the gas-phase ligand-exchange reaction ZrHCl3 + BH3 → ZrH2Cl2 + BH2Cl was studied in ωB97X-D3(BJ), where its length of the reacting Zr–Cl bond in the first reactant equals 2.31 Å, its Zr-Cl Mayer BO (reacting bond, reactant 1) equals 1.11, its Zr partial charge in the first reactant (Hirshfeld scheme) equals 0.64 e, its reacting B-H bond distance in reactant 2 equals 1.20 Å, its B–H Mayer bond order in the second reactant (reacting bond) equals 0.98 and its q_Hirshfeld(B) in reactant 2 equals 0.18 e.

Within ωB97X-D3(BJ), the gas-phase protolysis ZrClI3 + HI → ZrI4 + HCl is found to have a length of the reacting Zr–Cl bond in the first reactant of 2.31 Å, a Zr-Cl Mayer BO (reacting bond, reactant 1) of 1.15, a Zr partial charge in the first reactant (Hirshfeld scheme) of 0.41 e, a reacting H-I bond distance in reactant 2 of 1.61 Å and a H–I Mayer bond order in the second reactant (reacting bond) of 0.99.